- InAlSb2 (P-4m2), +2.4% uniaxial strain along [001], other dimensions held: PBEsol mean nearest-neighbour distance 2.729 Å, shortest center-to-vertex distance in the Al coordination polyhedron 2.700 Å, maximum first-shell Al–neighbour separation r_max 2.700 Å
- NbReS4, freestanding sheet, in-plane strain: +4.8%, biaxial: PBEsol mean nearest-neighbour distance 2.420 Å, distance between the outermost atomic planes 3.086 Å, shortest center-to-vertex distance in the Re coordination polyhedron 2.403 Å, maximum first-shell Re–neighbour separation r_max 2.419 Å
- tetragonal Sn5STe4 (I4/mmm, no. 139), keeping the Pb5STe4 lattice: PBE mean nearest-neighbour distance 3.079 Å, mean bond length between the Sn site and its 6 nearest neighbours 3.239 Å
- Sn3S2Se (Immm), -3% biaxial strain in the (100) plane, other dimensions held: PBEsol mean nearest-neighbour distance 2.821 Å, shortest center-to-vertex distance in the S coordination polyhedron 2.822 Å, maximum first-shell S–neighbour separation r_max 2.835 Å
- tungsten telluride, freestanding sheet, -3% uniaxial strain along the shortest lattice vector: PBEsol mean nearest-neighbour distance 2.700 Å, distance between the outermost atomic planes 3.664 Å, shortest center-to-vertex distance in the W coordination polyhedron 2.700 Å, maximum first-shell W–neighbour separation r_max 2.719 Å, in-plane transverse strain 0.406 %
- orthorhombic PdAuSn8 (C222, no. 21), sheared by +2.25% between the [001] and [100] axes: PBE mean nearest-neighbour distance 2.840 Å, shortest center-to-vertex distance in the Au coordination polyhedron 2.891 Å, maximum first-shell Au–neighbour separation r_max 2.945 Å
- orthorhombic Fe4Co (Fmmm, no. 69), sheared by +2.25% between the [100] and [010] axes: PBEsol mean nearest-neighbour distance 2.395 Å, shortest center-to-vertex distance in the Fe coordination polyhedron 2.395 Å, maximum first-shell Fe–neighbour separation r_max 2.446 Å
- TiGeN2O (Cm), +4.5% shear strain between [001] and [010]: r2SCAN mean nearest-neighbour distance 1.802 Å, shortest center-to-vertex distance in the O coordination polyhedron 1.759 Å, maximum first-shell O–neighbour separation r_max 1.821 Å
- LiMg2Mn3O8 (R3m), -3.6% biaxial strain in the (0001) plane, other dimensions held: PBEsol mean nearest-neighbour distance 1.878 Å, shortest center-to-vertex distance in the Mn coordination polyhedron 1.869 Å, maximum first-shell Mn–neighbour separation r_max 1.916 Å
- trigonal GaAlN2 (P3m1, no. 156), +3% (0001) biaxial strain, out-of-plane dimension fixed: PBEsol mean nearest-neighbour distance 1.942 Å, shortest center-to-vertex distance in the Ga coordination polyhedron 1.976 Å, maximum first-shell Ga–neighbour separation r_max 1.984 Å
- rhombohedral Sc4GaN5 (R-3m, no. 166), keeping the Sc4InN5 lattice: r2SCAN mean nearest-neighbour distance 2.264 Å, mean bond length between the Ga site and its 6 nearest neighbours 2.219 Å
- tetragonal In2PSb (P4/mmm, no. 123), keeping the In2AsSb lattice: PBEsol mean nearest-neighbour distance 2.922 Å, mean bond length between the P site and its 6 nearest neighbours 2.931 Å
- 2H-tungsten disulphide, +3% (0001) biaxial strain, out-of-plane dimension fixed: rVV10 mean nearest-neighbour distance 2.463 Å, shortest center-to-vertex distance in the W coordination polyhedron 2.463 Å, maximum first-shell W–neighbour separation r_max 2.463 Å
- Ga4PAs2Sb (R3m), +3% biaxial strain in the (0001) plane, other dimensions held: PBEsol mean nearest-neighbour distance 2.473 Å, shortest center-to-vertex distance in the P coordination polyhedron 2.366 Å, maximum first-shell P–neighbour separation r_max 2.502 Å
- ideal beta-cristobalite germania: PBEsol (remark: doubtful) mean nearest-neighbour distance 1.721 Å, lattice parameter a 7.949 Å, mean bond length between the Ge site and its 4 nearest neighbours 1.721 Å
- LiAsO2 (P3m1), on the lattice of LiSbO2: PBE+D3(BJ) mean nearest-neighbour distance 1.975 Å, mean bond length between the As site and its 4 nearest neighbours 2.104 Å
- trigonal GeTi3O8 (P312, no. 149), uniaxial strain ∥ [0001]: -4.5%, transverse dimensions constant: PBEsol mean nearest-neighbour distance 1.765 Å, shortest center-to-vertex distance in the Ge coordination polyhedron 1.725 Å, maximum first-shell Ge–neighbour separation r_max 1.741 Å
- CsRb3Se6 (Cm), -4.5% biaxial strain in the (001) plane, other dimensions held: PBEsol mean nearest-neighbour distance 2.780 Å, shortest center-to-vertex distance in the Rb coordination polyhedron 3.279 Å, maximum first-shell Rb–neighbour separation r_max 3.861 Å
- orthorhombic zirconium titanate (Pmmm, no. 47), uniaxial strain ∥ [001]: +2%, transverse dimensions constant: r2SCAN mean nearest-neighbour distance 2.019 Å, shortest center-to-vertex distance in the Zr coordination polyhedron 2.064 Å, maximum first-shell Zr–neighbour separation r_max 2.116 Å
- GeInSbTe4, sheet: PBE mean nearest-neighbour distance 2.955 Å, distance between the outermost atomic planes 10.87 Å, lattice parameter a 4.276 Å, mean bond length between the In site and its 6 nearest neighbours 3.037 Å
- monoclinic In4Ga3AlN8 (Pm, no. 6), sheared by +3% between the [001] and [010] axes: PBE mean nearest-neighbour distance 2.011 Å, shortest center-to-vertex distance in the In coordination polyhedron 2.109 Å, maximum first-shell In–neighbour separation r_max 2.240 Å
- trigonal InGaAlP3 (P3m1, no. 156), +2.25% (11-20) biaxial strain, out-of-plane dimension fixed: PBEsol mean nearest-neighbour distance 2.421 Å, shortest center-to-vertex distance in the Ga coordination polyhedron 2.388 Å, maximum first-shell Ga–neighbour separation r_max 2.452 Å
- VSn2PtS8, freestanding sheet, in-plane strain: -1.6%, biaxial: LDA mean nearest-neighbour distance 2.364 Å, distance between the outermost atomic planes 2.997 Å, shortest center-to-vertex distance in the Pt coordination polyhedron 2.347 Å, maximum first-shell Pt–neighbour separation r_max 2.360 Å
- low-temperature 4H-strontium manganite, +3% (001) biaxial strain, out-of-plane dimension fixed: PBEsol (remark: not the ground state) mean nearest-neighbour distance 2.007 Å, shortest center-to-vertex distance in the O coordination polyhedron 1.854 Å, maximum first-shell O–neighbour separation r_max 1.979 Å